Simulation summary

ordered Hf₀.₂₅Zr₀.₇₅Se₂ in R-3m | HSE06+D3(BJ) | mixing energy relative to ZrSe₂ and HfSe₂ in the R-3m structure 0.467 meV/atom
Ir₂Rh₃NiPt in P-1 | PET-OMat-S (machine-learned potential) | isotropic aggregate VS 2.896 km/s | Debye temperature from elastic constants 398.6 K
cubic double perovskite barium holmium tantalate, vanadium-for-Ta substitution, 1 in 4 | HSE06 (remark: doubtful) | calculated widest gap in the density of states around EF 3.192 eV | calculated energy gap between occupied and unoccupied states 3.192 eV
CuCo₂Te₄ in I4₁/amd, neutral interstitial Cu, 28-atom cell | r²SCAN-L | average DOS within approximately ±0.4 eV of the Fermi level 0.384 states/eV per atom
InGa₂TeSe₂ in Cm | HSE12s | calculated energy gap 1.30 eV
BiInSe₃ (0 1 0) in Pnma, 4.1 Å film | PBEsol | E_vac − E_CBM 4.46 eV
Mg₂CdZn₂O₅ in Imm2, Mn-for-Zn substitution (site 1 of 2), 1 in 10 | HSE06 | unit-cell edge length a 3.302 Å | lattice constant b 3.307 Å | c lattice constant 23.31 Å | mean distance between the dopant and its 4 nearest neighbours 2.051 Å | change in average atomic volume 0.474 %
TiCu₂ (1 0 0) in Cmcm, 7.9 Å film | HISS (remark: doubtful: it includes the strain energy of another functional's geometry) | surface formation energy 2.33 J/m2